DFT results

r2SCAN predicts that V_O + 2 H near the amorphous SiO₂/amorphous InGaZnO₄ interface, model 2 (at a depth of 5.7 Å in amorphous SiO₂ from interface 2) (remark: one site in one model; the passivant doesn't stay bonded at the defect; binding against interstitial H probably comes from the glass's unlike sites, not an attraction; includes a wider rearrangement of the stack; an unsure charge correction; not checked against measurements) has a binding energy (positive if bound) relative to 2 separate atoms of interstitial H 5.0 Å into the amorphous SiO₂, Fermi level at mid-gap of amorphous InGaZnO₄ of 1.14 eV.